DFT results

Crystal; Space group; Case; Method; Remark; Result; experiment
YScAg4; No. 65; (100) facet, 10.2 Å thick layer; r2SCAN; -; "mean distance to the nearest neighbour 2.904 Å; distance between the film's outermost nuclei 8.075 Å; shortest distance between two atoms 2.841 Å"; -
Co3Cu3Al8; No. 2; neutral Co vacancy (13-fold site), relative to the pure elements, supercell of 28 atoms; MACE-MPA-0 (machine-learned potential); -; defect formation energy 1.21 eV; -
TiMn2Al; No. 123; neutral Ti vacancy, 32-site supercell; PBEsol; doubtful; "density of states within about 0.4 eV of the Fermi level 0.768 states/eV per atom; spin polarisation near the Fermi level -47.14 %; net spin moment of the cell 25.26 μB; largest spin moment on one atom 2.173 μB"; -
Ni2MoGe3; No. 26; -; PBEsol; without LO-TO splitting; top optical phonon 315 cm-1; -
Y5Pt2Ag; No. 140; neutral Y on the Ag site, 32-site supercell; HSE06; -; density of states within about 0.4 eV of the Fermi level 0.817 states/eV per atom; -
HfNi3Ge2; No. 194; -; PBEsol; -; energy of formation -0.55 eV/atom; -
CoNi2; -; (001) slab, roughly 10 Å in thickness, outermost Ni sites occupied by Pt; HSE06; -; net moment 1.18 μB/atom; -
Th3P4-type La3Se4; -; P substitutional on Se, P doping level: 12.5%; WC; -; density of states within about 0.4 eV of the Fermi level 0.600 states/eV per atom; -
VNiGa; No. 187; (11-20) facet, 6.1 Å thick layer; HSE03; -; work function 4.69 eV; -
CaNi4Ga8; No. 12; Cd substitutional on Ga (site 3 of 4), 1 of 16 replaced; HSE06; -; density of states within about 0.4 eV of the Fermi level 0.283 states/eV per atom; -
W2RuNi; I4/mmm; -; r2SCAN; -; volume 13.9 Å³/atom; -
ZrNiBi; F-43m; -; r²SCAN+rVV10; -; volume 20.0 Å³/atom; -
wurtzite InN; P63mc; -; PET-OMat-S (machine-learned potential); -; energy of formation 0.03 eV/atom; formation enthalpy = -4.2 kcal/mol (298 K)
Fe6AlSi5; No. 71; (001) facet, 5.8 Å thick layer; r2SCAN; -; net moment 0.62 μB/atom; -
VF3; No. 62; (001) facet, 7.8 Å thick layer; GAM; -; net moment 0.50 μB/atom; -
V4C2PS; No. 187; neutral S on the C site, 32-site supercell; LDA; -; density of states within about 0.4 eV of the Fermi level 0.657 states/eV per atom; -
HfCo4Ge6; No. 121; (001) facet, 8.5 Å thick layer; PBEsol; -; density of states within about 0.2 eV of the Fermi level 0.522 states/eV per atom; -
Sr2SbBr; No. 141; (101) facet, 11.6 Å thick layer; r²SCAN+SOC; -; calculated band gap 1.57 eV; -
HfPtSi2; No. 31; (010) facet, 17.1 Å thick layer; PBEsol; -; surface energy 2.02 J/m2; -
KAuCl4; No. 14; neutral K interstitial, relative to the pure elements, supercell of 24 atoms; PET-OMat-S (machine-learned potential); -; defect formation energy -2.97 eV; -
ZrTi2V2N5; No. 166; -; vdW-DF2; -; density of states within about 0.4 eV of the Fermi level 0.623 states/eV per atom; -
MgSc2Au; No. 123; Ag substitutional on Mg, Ag doping level: 12.5%; HSE06; -; density of states within about 0.4 eV of the Fermi level 0.380 states/eV per atom; -
InGa2AlP4; No. 156; neutral P on the Al site, 32-site supercell; HSE06; -; calculated gap between filled and empty levels 0.040 eV; -
Ti3Co4Ag; No. 12; -; PBEsol+DMFT; -; "largest lasting moment of a d shell in the paramagnet 0.244 μB; largest instantaneous moment of a d shell 1.618 μB; mass enhancement of the quasiparticles 1.405"; -
UAuSn; No. 194; -; PET-OMat-S (machine-learned potential); -; volume 22.3 Å³/atom; -
Zr2PtSi2; No. 12; -; BEEF-vdW; -; density of states within about 0.4 eV of the Fermi level 0.557 states/eV per atom; -
LaAg3Sb2; No. 164; -; r²SCAN+D3(BJ); -; energy of formation -0.50 eV/atom; -
LaIrGeN; -; (100) slab, ≈10-Å-thick layer, indices in the ordered crystal's lattice basis; PBEsol; -; "lattice constant a 4.028 Å; lattice constant b 8.451 Å; mean distance to the nearest neighbour 2.128 Å; height between the outermost atoms 8.551 Å"; -
LaRhSn5; No. 123; -; HSE06; -; density of states within about 0.4 eV of the Fermi level 0.400 states/eV per atom; -
Fe2Pd5; No. 15; (001) facet, 3.5 Å thick layer; PBEsol; -; "density of states within about 0.2 eV of the Fermi level 0.915 states/eV per atom; spin polarisation near the Fermi level -52.01 %"; -
K2LiScCl6; No. 87; Cs substitutional on K, 1 of 10 replaced; RS-DDH; -; "calculated widest gap near the Fermi level 7.050 eV; calculated gap between filled and empty levels 7.050 eV"; -
Co2NiRu5Ge2Si6; No. 1; -; r2SCAN; -; "density of states within about 0.4 eV of the Fermi level 0.498 states/eV per atom; energy of mixing from CoNi3GeSi3 and CoRu3GeSi3 in the R3 structure -2.694 meV/atom"; -